First-principles data

Crystal, Symmetry, System, Theory, Remark, Result, experiment
SnO₂ (stannic oxide), "I-4, #82", -, HSEsol, -, theoretical Eg^dir 4.045 eV, SnO2 (P42/mnm): band gap 3.5 eV (approximate)
HfTi₂InB, "P4/mmm, #123", -, HISS, without LO-TO splitting, highest optical phonon frequency at Γ 712 1/cm, -
PtRhB2, I-4m2, -, DFT-r2SCAN, without LO-TO splitting, highest optical phonon frequency at Γ 801 1/cm, -
Ag₂HgPbS₂Se₂, "Fmm2, #42", -, PET-OMat-S (machine-learned potential), -, Voigt–Reuss–Hill shear modulus 12.37 GPa; aggregate Young's modulus Y (VRH) 33.96 GPa; Hill-averaged Poisson ratio 0.373; vL (polycrystal) 3.117 km s⁻¹; isotropic aggregate VS 1.405 km s⁻¹; Debye temperature (elastic) 155.3 K, -
Hf₂Mo, "I4/mmm, #139", with the lattice vectors of Ti₂Mo, DFT-HSE06, without LO-TO splitting, highest optical phonon frequency at Γ 203 1/cm, -
Al₃B₄N₇, "R3m, #160", pressure: 5 GPa, DFT-PBEsol, -, "lowest zone-center optical phonon frequency (negative if imaginary) 108.3 1/cm; κl,avg (300 K) 71.10 W/(m·K); 300 K lattice thermal conductivity (LTC) transverse to the c axis 78.82 W/(m·K); κL along the c axis at 300 K 55.65 W/(m·K); Tr(κL)/3 at 300 K with zero isotopic mass variance 73.44 W/(m·K)", -
AgGaSO₅, "C2/c, #15", -, DD-RSH-CAM, -, theoretical Eg^dir 6.225 eV, -
KAlS₂, "P-4m2, #115", -, DFT-HSE06, -, average volume per atom 26.1 Å³ per atom, -
MgHg₂Cd₃S₃Te₃, "P31m, #157", -, DFT-r2SCAN, -, average volume per atom 29.8 Å³ per atom, -
2H-tungsten(IV) selenide, -, strained +3% in shear between [11-20] and [0001], r²SCAN+D3(BJ), -, strain energy 0.966 meV per atom; shear stress component 0.489 GPa, -
SnPb₃Se₂Te₂, "R3m, #160", -, r²SCAN+rVV10, -, E_f -0.52 eV atom⁻¹, -
TlAlS2, I-4m2, -, DFT-PBEsol, -, "lowest zone-center optical phonon frequency (negative if imaginary) 48.31 1/cm; κl,avg (300 K) 2.193 W/(m·K); 300 K lattice thermal conductivity (LTC) transverse to the c axis 2.942 W/(m·K); κL along the c axis at 300 K 0.694 W/(m·K); Tr(κL)/3 at 300 K with zero isotopic mass variance 2.204 W/(m·K)", -